Calculated properties

PET-OMat-S (machine-learned potential) gives Hg2Zn3S3Te2 (Cm) a ΔE$_f$ of -0.42 eV atom⁻¹.

PBEsol predicts that ordered In$_{0.6}$Al$_{0.4}$Sb$_{0.4}$As$_{0.6}$ (R3m) has a ΔE$_f$ of -0.16 eV atom⁻¹.

r2SCAN predicts that TiRuCN (R-3m) has a ΔE$_f$ of -0.37 eV atom⁻¹.

SCAN gives MgSc$_3$N (Pm-3m) a ΔE$_f$ of -0.93 eV atom⁻¹.